Calculated properties

Crystal & Symmetry & Case & Functional & Remark & Result \\
\hline
cubic AlCo$_4$Nb & F$\bar{4}$3m & +1.5% axial strain in the [001] direction & LDA & - & DOS within ~0.2 eV of E$_F$ 1.175 states/eV per atom; strain-induced change in total energy 1.752 meV per atom; uniaxial tensile stress (negative in compression) 3.268 GPa \\
monoclinic TiTaGe$_2$ & P2/m & - & r2SCAN+SOC & - & DOS within ~0.2 eV of E$_F$ 0.467 states/eV per atom; mean magnitude of the group velocity on the Fermi surface 4.922 10⁵ m/s \\
tetragonal Nb$_2$ZrN & P4/nmm & - & HSE12s & doubtful: the average over energy may be far from the value at the Fermi level itself, and can even change the other way & DOS within ~0.2 eV of E$_F$ 0.619 states/eV per atom \\
tetragonal AlPd$_2$Y$_3$ & P4/mmm & - & SG4 & - & DOS within ~0.2 eV of E$_F$ 0.623 states/eV per atom \\
TiAl3-type Ni$_3$Ta & - & - & HSE06 & - & DOS within ~0.2 eV of E$_F$ 0.260 states/eV per atom; mean magnitude of the group velocity on the Fermi surface 6.355 10⁵ m/s \\
orthorhombic CuIr$_2$Y$_2$ & Immm & -3% axial strain in the [010] direction & r2SCAN+SOC & - & DOS within ~0.2 eV of E$_F$ 0.651 states/eV per atom; strain-induced change in total energy 7.231 meV per atom; uniaxial tensile stress (negative in compression) -3.993 GPa \\
tetragonal RuTa$_3$ & P4/mmm & - & r2SCAN & - & DOS within ~0.2 eV of E$_F$ 0.374 states/eV per atom; mean magnitude of the group velocity on the Fermi surface 6.191 10⁵ m/s; directionally averaged bare plasma frequency 5.425 eV; Drude ħω_p (ab-plane component) 5.886 eV; Drude plasma frequency for light polarized along c 4.358 eV; ⟨ρλ⟩ (orientational average) 13.00 10⁻¹⁶ Ω m² \\
LaIn & Imma & - & HSE06 & - & DOS within ~0.2 eV of E$_F$ 0.381 states/eV per atom; mean magnitude of the group velocity on the Fermi surface 5.907 10⁵ m/s \\
tetragonal CuAg$_5$ & P4/mmm & - & HSE06 & - & DOS within ~0.2 eV of E$_F$ 0.236 states/eV per atom \\
rhombohedral ordered In$_{1.5}$Al$_{0.5}$Te$_3$ & R3 & - & HSE12s+SOC & - & DOS within ~0.2 eV of E$_F$ 0.072 states/eV per atom \\
tetragonal GaCu$_2$Pd & P4/mmm & - & HSE06 & - & DOS within ~0.2 eV of E$_F$ 0.301 states/eV per atom; mean magnitude of the group velocity on the Fermi surface 8.789 10⁵ m/s; Hill-averaged shear modulus G$_H$ 44.44 GPa; Young's modulus (Voigt–Reuss–Hill average) 120.7 GPa; C11 174.3 GPa; C12 132.6 GPa \\
ZnAu2Sn & Fm-3m & - & PBEsol & - & DOS within ~0.2 eV of E$_F$ 0.402 states/eV per atom; mean magnitude of the group velocity on the Fermi surface 11.13 10⁵ m/s; directionally averaged bare plasma frequency 8.582 eV; ⟨ρλ⟩ (orientational average) 7.790 10⁻¹⁶ Ω m² \\
VWSi2C4 & P3m1 & on the lattice of NbWSi2C4 & SG4 & - & DOS within ~0.2 eV of E$_F$ 0.320 states/eV per atom \\
tetragonal Bi$_2$GaBaLi & I$\bar{4}$m2 & constrained to the LiBaAlBi$_2$ lattice & r2SCAN+D3(BJ) & - & DOS within ~0.2 eV of E$_F$ 0.034 states/eV per atom \\
Zr2P2O & C2/m & -2% biaxial strain in the (100) plane & HSE06 & - & DOS within ~0.2 eV of E$_F$ 0.112 states/eV per atom; strain-induced change in total energy 11.16 meV per atom; average in-plane normal stress (+ tensile, − compressive) -4.928 GPa \\
trigonal In$_4$NAs$_2$Sb & P3m1 & - & r2SCAN & - & DOS within ~0.2 eV of E$_F$ 0.105 states/eV per atom \\